Compound & Case & Method & Remark & Result \\
\hline
MoBr$_2$(ads) → MoBr(ads) + Br(ads) on the Mo(321) surface & - & harmonic transition-state theory on r2SCAN+rVV10//rev-vdW-DF2 & the same calculation in rev-vdW-DF2 missed its lab check on barriers & base-10 logarithm of the forward reaction rate constant in s⁻¹ at 200 °C 12.0; base-10 logarithm of the forward reaction rate constant in s⁻¹ at 300 °C 12.1; base-10 logarithm of the forward reaction rate constant in s⁻¹ at 400 °C 12.1; log10 k$_b$ (s⁻¹ per site, unit coverages) at 300 °C 9.0 \\
the reaction CH3CH2C(O)CHCHCHC* + O* → CH3CH2C(O)CHCCHC* + OH* on Ru(0001) & - & harmonic transition-state theory on rev-vdW-DF2 & this method missed its lab check on barriers & lg(k$_f$/s⁻¹) at 200 °C, site-normalised, unit coverages -2.2; lg(k$_f$/s⁻¹) at 300 °C, site-normalised, unit coverages 0.4; lg(k$_f$/s⁻¹) at 400 °C, site-normalised, unit coverages 2.3; log10 k$_b$ (s⁻¹ per site, unit coverages) at 300 °C 4.1 \\
reaction Ir(MeCp)(chd)* → Ir(cyclo[C(CH2)CHCHCHCH])(chd)* + H* on Ir(111) precovered with 7.4 O per nm² & 1.61 nm² cell, chd: 1,3-cyclohexadiene & harmonic transition-state theory on r2SCAN+rVV10//rev-vdW-DF2 & the same calculation in rev-vdW-DF2 missed its lab check on clean surfaces' barriers; an adsorbed state may be short-lived; the barrier may be too high, as the path starts above the reactants' lowest state; may be too fast, as any rise to the separated fragments isn't counted & base-10 logarithm of the forward reaction rate constant in s⁻¹ at 200 °C 2.2; base-10 logarithm of the forward reaction rate constant in s⁻¹ at 300 °C 4.1; base-10 logarithm of the forward reaction rate constant in s⁻¹ at 400 °C 5.4 \\
the reaction Co(iPr-dad)2* → Co(iPr-dad)* + iPr-dad* on Si-terminated CoSi2(111) precovered with 4.0 I per nm² & 1.49 nm² cell, iPr-dad: 1,4-diisopropyl-1,4-diazabutadiene & harmonic transition-state theory on r2SCAN+rVV10//rev-vdW-DF2 & the same calculation in rev-vdW-DF2 missed its lab check on clean surfaces' barriers; the path may rise further; only an estimate, as no saddle converged; may be too fast, as any rise to the separated fragments isn't counted & base-10 logarithm of the forward reaction rate constant in s⁻¹ at 200 °C -1.0; base-10 logarithm of the forward reaction rate constant in s⁻¹ at 300 °C 1.4; base-10 logarithm of the forward reaction rate constant in s⁻¹ at 400 °C 3.0; log10 of the reactive sticking coefficient at 300 °C, neglecting site blocking by the layer -12.7 \\
reaction SiFI3* → SiFI2* + I* on Ru/Si-terminated CsCl-type RuSi(110) & - & harmonic transition-state theory on r2SCAN+rVV10//rev-vdW-DF2 & the same calculation in rev-vdW-DF2 missed its lab check on barriers; the saddle is mainly another motion than the bond's breaking & base-10 logarithm of the forward reaction rate constant in s⁻¹ at 200 °C 11.7; base-10 logarithm of the forward reaction rate constant in s⁻¹ at 300 °C 11.9; base-10 logarithm of the forward reaction rate constant in s⁻¹ at 400 °C 12.0; log10 k$_b$ (s⁻¹ per site, unit coverages) at 300 °C -6.6; base-10 logarithm of the reactive sticking coefficient at 300 °C 0.0 \\
reaction Al(C2H5)2(hfac)* → Al(C2H5)2* + hfac* on Al-terminated θ-CuAl2(001) & hfac: hexafluoroacetylacetonate & harmonic transition-state theory on r2SCAN+rVV10//rev-vdW-DF2 & the same calculation in rev-vdW-DF2 missed its lab check on barriers; the barrier may be too low, as DFT didn't follow the whole path; DFT didn't follow the whole path & base-10 logarithm of the forward reaction rate constant in s⁻¹ at 200 °C 0.9; base-10 logarithm of the forward reaction rate constant in s⁻¹ at 300 °C 3.2; base-10 logarithm of the forward reaction rate constant in s⁻¹ at 400 °C 4.8; base-10 logarithm of the reactive sticking coefficient at 300 °C 0.0 \\
reaction dmap* → CH3CHCH2N(CH3)CH3* + O* on Ni/Si-terminated NiSi(111) & dmap: 1-dimethylamino-2-propoxide & harmonic transition-state theory on rev-vdW-DF2 & this method missed its lab check on barriers; further bonds break past the saddle & base-10 logarithm of the forward reaction rate constant in s⁻¹ at 200 °C 3.6; base-10 logarithm of the forward reaction rate constant in s⁻¹ at 300 °C 5.3; base-10 logarithm of the forward reaction rate constant in s⁻¹ at 400 °C 6.5; log10 k$_b$ (s⁻¹ per site, unit coverages) at 300 °C -5.6 \\
the reaction Al(N(CH3)2)3F* → Al(N(CH3)2)2F* + N(CH3)2* on Al-terminated Al3Ti(110) & - & harmonic transition-state theory on optB88-vdW//rev-vdW-DF2 & the same calculation in rev-vdW-DF2 missed its lab check on barriers & base-10 logarithm of the forward reaction rate constant in s⁻¹ at 200 °C 8.4; base-10 logarithm of the forward reaction rate constant in s⁻¹ at 300 °C 9.2; base-10 logarithm of the forward reaction rate constant in s⁻¹ at 400 °C 9.8; log10 k$_b$ (s⁻¹ per site, unit coverages) at 300 °C 1.5 \\
the reaction Ti(NH3)F* → TiF* + NH3* on N/Ti-terminated TiN(100) & - & harmonic transition-state theory on r2SCAN+rVV10//rev-vdW-DF2 & the same calculation in rev-vdW-DF2 missed its lab check on barriers & base-10 logarithm of the forward reaction rate constant in s⁻¹ at 200 °C 6.5; base-10 logarithm of the forward reaction rate constant in s⁻¹ at 300 °C 7.6; base-10 logarithm of the forward reaction rate constant in s⁻¹ at 400 °C 8.4 \\
reaction RhCp(CO)2* → RhCp(CO)* + CO* on Rh(111) & - & harmonic transition-state theory on RPBE//rev-vdW-DF2 & it probably has a faster way to split & base-10 logarithm of the forward reaction rate constant in s⁻¹ at 200 °C 12.4; base-10 logarithm of the forward reaction rate constant in s⁻¹ at 300 °C 12.5; base-10 logarithm of the forward reaction rate constant in s⁻¹ at 400 °C 12.5; log10 k$_b$ (s⁻¹ per site, unit coverages) at 300 °C 12.4; base-10 logarithm of the reactive sticking coefficient at 300 °C 0.0 \\
the reaction COH* → CO* + H* on Si-terminated tetragonal MoSi2(112) & - & harmonic transition-state theory on r2SCAN+rVV10//rev-vdW-DF2 & the same calculation in rev-vdW-DF2 missed its lab check on barriers & base-10 logarithm of the forward reaction rate constant in s⁻¹ at 200 °C 3.8; base-10 logarithm of the forward reaction rate constant in s⁻¹ at 300 °C 5.4; base-10 logarithm of the forward reaction rate constant in s⁻¹ at 400 °C 6.5; log10 k$_b$ (s⁻¹ per site, unit coverages) at 300 °C 1.2 \\
reaction AlCpI2* → AlCpI* + I* on Al/Co-terminated CoAl(110) & - & harmonic transition-state theory on RPBE//rev-vdW-DF2 & a bond is so stretched that an adsorbate may be little more than its pieces; close to its periodic image, so may depend on the cell's size; the barrier may be far too high, as the path may not begin at the reactant's lowest pose; no saddle was found on the path & base-10 logarithm of the forward reaction rate constant in s⁻¹ at 200 °C 4.9; base-10 logarithm of the forward reaction rate constant in s⁻¹ at 300 °C 6.4; base-10 logarithm of the forward reaction rate constant in s⁻¹ at 400 °C 7.5 \\
the reaction tmeda* + O* → CH3N(CH3)CH2CHN(CH3)CH3* + OH* on Co(0001) & tmeda: tetramethylethylenediamine & harmonic transition-state theory on r2SCAN+rVV10//rev-vdW-DF2 & the same calculation in rev-vdW-DF2 missed its lab check on barriers; a lower path, on which other bonds change too, may exist & lg(k$_f$/s⁻¹) at 200 °C, site-normalised, unit coverages 0.1; lg(k$_f$/s⁻¹) at 300 °C, site-normalised, unit coverages 2.3; lg(k$_f$/s⁻¹) at 400 °C, site-normalised, unit coverages 3.8; log10 k$_b$ (s⁻¹ per site, unit coverages) at 300 °C 0.2 \\
the reaction NH* → H* + N* on Si/Ti-terminated Ti5Si3(0001) & - & harmonic transition-state theory on rev-vdW-DF2 & this method missed its lab check on barriers; the program warned about an electronic state & base-10 logarithm of the forward reaction rate constant in s⁻¹ at 200 °C 4.0; base-10 logarithm of the forward reaction rate constant in s⁻¹ at 300 °C 5.5; base-10 logarithm of the forward reaction rate constant in s⁻¹ at 400 °C 6.6; log10 k$_b$ (s⁻¹ per site, unit coverages) at 300 °C -5.6 \\
RuCl2(CO)3* → RuCl2(CO)2* + CO* on Al-terminated RuAl(100) & - & harmonic transition-state theory on rev-vdW-DF2 & this method missed its lab check on barriers; it probably has a faster way to split & base-10 logarithm of the forward reaction rate constant in s⁻¹ at 200 °C 4.1; base-10 logarithm of the forward reaction rate constant in s⁻¹ at 300 °C 5.4; base-10 logarithm of the forward reaction rate constant in s⁻¹ at 400 °C 6.3; log10 k$_b$ (s⁻¹ per site, unit coverages) at 300 °C 4.2; base-10 logarithm of the reactive sticking coefficient at 300 °C 0.0 \\
reaction W((CH3)3CN)2(CH3NCH2)(N(CH3)2)* → W((CH3)3CN)2(N(CH3)2)* + CH3NCH2* on W(110) & - & harmonic transition-state theory on RPBE//rev-vdW-DF2 & the barrier may be too low, as DFT didn't follow the whole path; an earlier saddle may be higher & base-10 logarithm of the forward reaction rate constant in s⁻¹ at 200 °C 11.7; base-10 logarithm of the forward reaction rate constant in s⁻¹ at 300 °C 12.0; base-10 logarithm of the forward reaction rate constant in s⁻¹ at 400 °C 12.2; log10 k$_b$ (s⁻¹ per site, unit coverages) at 300 °C 0.4 \\